Computed values

ωB97M-V//ωB97X-D3(BJ) predicts that the gas-phase dissociative ionization e⁻ + B(iPr)Cl2 → BCl2 + iPr⁺ + 2 e⁻ (remark: not checked against measurements) has a 0 K thermochemical limit for the reaction of 11.53 eV.
RPBE//r2SCAN+rVV10 gives the reaction N(g) → N(surface) on N adsorbed on clean Ir(111), coverage 15.7 nm⁻² (0.76 nm² supercell) (remark: r2SCAN+rVV10 missed its lab check; a rebuilt layer, which a real surface needn't reach) a ΔEr averaged over coverage from 0 to this value of -3.91 eV.
PBEsol on HSE06 geometries predicts that As at the O position (AsO) in alpha-Al₂O₃ (space group #167) (charge 0, spin 1/2, about C2 symmetry, nucleus: Al with 5 O at 1.76 to 2.17 Å and 1 As at 2.15 Å, 2.15 Å from the atom with the most spin, mean of 2 alike) has a ²⁷Al nuclear quadrupole coupling constant (NQCC) of -18.1 MHz and an integrated spin magnetization in the atom's Voronoi volume of 0.007 electrons.
CCSD(T)//ωB97X-D3(BJ) gives the gas-phase ion-pair formation e⁻ + IrMeCl3 → IrCl3⁻ + CH3⁺ + e⁻ (remark: not checked against measurements; a ground state's spin is unsure) a 0 K thermochemical limit for the reaction of 8.61 eV.
DD-r2SCAN predicts that a vacancy of Si next to interstitial F in diamond cubic Si (space group Fd-3m) (net spin 0 μB at charge +1 and 1 μB at charge 0) has a (+/0) defect level above the top of the valence band of 0.33 eV and a donor ionization energy (+/0) of 0.82 eV.
HSE06 predicts that a silicon–nitrogen divacancy (VSi–VN) in β-Si₃N₄ (space group #176) (N site with Si coordination number 3 and average bond distance 1.73 Å, supercell moment 2 μB for charge +1, 1 μB for charge 0) has a (+/0) defect level above the top of the valence band of 0.98 eV and a donor ionization energy (+/0) of 4.79 eV.
PBE0-D3(BJ)/SMD//B3LYP-D4 with no outer waters and a literature proton hydration energy gives the aqueous equilibrium [Cu(NH2OH)(H2O)5]²⁺ ⇌ [Cu(NH2OH)(OH)(H2O)3]⁺ + H2O + H⁺ (ligand, in any protonation state: hydroxylamine) (remark: the same calculation in ωB97M-V/SMD missed its lab check; the method's mean absolute error on like measurements is 4.1 log units) a pKa value at 25 °C of 4.0.
r2SCAN+rVV10 gives TiBr₄ adsorbed on α-cristobalite SiO₂(101) with 4.9 × 10¹⁴ single silanols per cm² (coverage 0.61 × 10¹⁴ cm⁻², molecular state) (remark: this method missed its lab check) an adsorption energy E_ads (negative = exothermic) of -0.68 eV.
ωB97M-V//ωB97X-D3(BJ) gives the gas-phase dissociation RhCp(CO)(N2)⁻ (in loosely held pieces) → Rh(CO)(N2)⁻ + Cp (remark: not checked against measurements; far from the other functionals) an energy of dissociation at 0 K of 2.51 eV.
rev-vdW-DF2 gives the reaction NiCp(NO)* → Ni(NO)* + (Cp)* on Si-terminated NiSi2(111) (remark: this method puts whole depositions too far uphill) a ΔrE for separately adsorbed species of 0.02 eV.
B3LYP-D4/C-PCM predicts that Si–O bond cleavage in Si(OH)₂F-OSiH₃ (SiO₂ cluster model) by HF with HCl in aqueous solution (microsolvated by 3 additional H2O, c(preassociated etchant) = 1 mol/L, associative path) (remark: this method missed its lab check) has an increase in Gibbs energy at 25 °C across the pair of points setting the barrier in ωB97M-V of 48.1 kJ/mol.
r2SCAN molecular dynamics predicts that one impact of a neutral 15 eV He atom on adsorbate-free W(100) (projectile launched perpendicular to the surface, aimed to miss one top-layer tungsten atom by 1.18 Å and another by 1.79 Å, 0 K target, depths taken from the highest host atom, negative above it) (remark: one trajectory, not a mean) has an instantaneous separation r between the projectile and its nearest neighbour at 0.5 fs of 3.48 Å, an instantaneous separation r between the projectile and its nearest neighbour at 2.9 fs of 2.88 Å, an instantaneous separation r between the projectile and its nearest neighbour at 5.3 fs of 2.30 Å, an instantaneous separation r between the projectile and its nearest neighbour at 7.8 fs of 1.77 Å, an instantaneous separation r between the projectile and its nearest neighbour at 10.5 fs of 1.38 Å and an instantaneous separation r between the projectile and its nearest neighbour at 11.1 fs of 1.35 Å.
ωB97X-D3(BJ) predicts that the product complex of the gas-phase reaction Si(CH3)2(N(CH3)2)2 + Si(OH)2(OSiH3)2 → Si(CH3)2(N(CH3)2)(OSi(OH)(OSiH3)2) + HN(CH3)2 (singlet; second reactant: a molecular model of a geminal silanol; surface modeled: silica) has a H–N distance (bond formed in the reaction) of 1.01 Å and a Mayer bond order of the H–N bond formed in the reaction of 0.97.
DD-PBE0 on HSE06 geometries gives a complex of O at the C position and B at the Si position (OC–BSi) in 4H-SiC (space group #186) (4H polytype, charge 0, spin 1/2, on the hexagonal site of C and the quasi-cubic site of Si, about Cs symmetry, nucleus: Si with 1 O at 1.85 Å and 3 C at 1.85 to 1.86 Å, 3.6 Å from the atom with the most spin, mean of 2 alike) (remark: rough, as it's sensitive to the k-mesh; the isotropic part lacks core polarization) an isotropic HFCC of ²⁹Si of -20.4 MHz and a b(²⁹Si) (A∥ = a + 2b) of -4.17 MHz.
scalar-relativistic MP2 predicts that a single gas-phase pair of neutral He and Rb atoms (lowest-energy state found, zero impact parameter, as a function of c.m. collision energy) (remark: not checked against measurements) has a r_min(E = 1000 eV) of 0.2452 Å and a r_min(E = 3000 eV) of 0.1396 Å.
PBE0-D3(BJ)//ωB97X-D3(BJ) predicts that the gas-phase ion-pair formation e⁻ + GeCp2 → GeCp⁺ + Cp⁻ + e⁻ (remark: not checked against measurements) has a 0 K thermochemical limit for the reaction of 6.07 eV.